In₂AsN (space group P4/mmm, #123), at 2 GPa / TASK / calculated E_gap 0.00 eV
Y2O2BrI (space group P4mm) / N12-SX / calculated E_gap 4.55 eV
BaCu₂GeSe₄ (space group I222, #23), +1.5% biaxial strain in the (001) plane, other dimensions held / LDA / calculated E_gap 0.00 eV; vs expt.: unstrained BaCu2GeSe4 (trigonal, P31): band gap = 1.88 eV (single crystal)
BaHfP2O8 (space group P-3m1), +1.5% biaxial strain in the (0001) plane, other dimensions held / r²SCAN+rVV10 / calculated E_gap 4.90 eV
HfZr4Cu (space group P4/mmm) / HISS+SOC / calculated E_gap 0.00 eV
SnPb₃SSe₃ (space group Pmm2, #25) / HISS / calculated E_gap 0.16 eV
intermetallic V₅Os (space group Cmmm, #65) / HSE03+SOC / calculated E_gap 0.00 eV
aluminum indium nitride (Al₃InN₄) (space group P4̄3m, #215) / PBEsol0 / calculated E_gap 4.43 eV
titanium zinc germanide (Ti₂ZnGe₃) (space group Amm2, #38), +1% biaxial strain in the (100) plane / LDA / calculated E_gap 0.00 eV
Al₃BAs₄ (space group R3m, #160) / HSE06 / calculated E_gap 1.10 eV
GaB₂N₂As (space group P3m1, #156), on the lattice of GaB2N2P / LDA / calculated E_gap 0.00 eV
AgMnInSe3 (space group P1) / HSE06 / calculated E_gap 1.21 eV